At the r2SCAN level, the gold silicide AuSi [No. 63] shows a current spin polarisation (positive for majority spin) of 0.00 %, a lowest Drude plasma frequency in any crystal direction of 0.86 eV, a largest principal value of the plasma frequency tensor of 1.48 eV, a product of bulk resistivity and electron mean free path of 184.5 10⁻¹⁶ Ω m², a (ρλ)_min (best transport axis) of 136.5 10⁻¹⁶ Ω m² and a ρλ along the worst axis of 347.2 10⁻¹⁶ Ω m².